DFT results

r²SCAN predicts that orthorhombic Ti4AuIn [Cmmm] has a bulk modulus B0 of 124 GPa.
r²SCAN gives tetragonal HfTiZn [P4/mmm] a real part of the dielectric constant at a wavelength of 633 nm of 8.6 and an ε″(633 nm) of 27.
r2SCAN+rVV10 shifted to the HSE06 gap predicts that LiTl2InCl6 [Fm-3m] has an energy at which direct absorption first reaches 10 per micrometre of 5.55 eV, a direct-transition absorption coefficient α(589 nm) of 0.00 per μm and an ideal solar cell efficiency for a 0.5 μm thick absorber with direct absorption only of 0.0 %.
r²SCAN gives monoclinic Bi3O3(PO4) [C2/m] a mean Bi Bader volume of 18.5 Å3, a mean P Bader volume of 2.8 Å3 and a mean O Bader volume of 14.2 Å3.
r²SCAN predicts that tetragonal CaZn3Al [I4mm] (remark: metallic, and in good metals electrons carry most of the heat) has a bulk modulus divided by modulus of rigidity of 2.34, a longitudinal sound velocity vL of 4.60 km s⁻¹, a sound velocity vT (shear mode) of 2.40 km s⁻¹, an average sound velocity of 2.69 km s⁻¹, a ΘD of 300 K and a minimum phonon thermal conductivity of 0.73 W/(m·K).
r2SCAN+U gives monoclinic Ba3Cu2RuO9 [C2/m] a mean Ba Bader volume of 20.9 Å3, a mean Cu Bader volume of 8.5 Å3, a mean Ru Bader volume of 8.8 Å3 and a mean O Bader volume of 12.0 Å3.
r²SCAN predicts that Cr2Se3 [R-3c] has a theoretical lowest direct bandgap of 0.39 eV.
HSE predicts that tetragonal PH4Cl [P4/nmm] has a theoretical Eg of 5.80 eV.
r2SCAN+rVV10 gives monoclinic Na2InPuBr8 [P2/m] a theoretical lowest direct bandgap of 1.07 eV and a theoretical SOC-corrected band gap of 0.87 eV.
r²SCAN predicts that LaCo9Si4 [I4/mcm] has a bulk modulus B0 of 191 GPa.
r²SCAN predicts that rhombohedral CaAg3 [R-3m] has a formation energy from the elements of -0.22 eV per atom.
r2SCAN+rVV10 gives rhombohedral Rb4Ce3ScTe8 [R-3m] an average volume per atom of 38.3 Å3/atom.